First-principles data

crystal & space group & case & method & remark & Ti-N bond length (most elongated bond of this type) under a tensile strain of 51% [angstrom] \\
\hline
TiN (titanium nitride) & Fm$\bar{3}$m, no. 225 & in uniaxial strain normal to (111), lateral lattice held & DFT (r2SCAN) & past the first instability in r2SCAN & 2.527 \\